{"compound": "Mo₂CeNaO₈", "space_group": "I-4, No. 82", "method": "r2SCAN+U", "remark": "the magnetic order is undecided", "magnetization M [μB per atom]": 0.08}
{"compound": "AlBiTeO₆", "space_group": "P312, No. 149", "method": "HSE06 hybrid DFT", "magnetization M [μB per atom]": 0.00}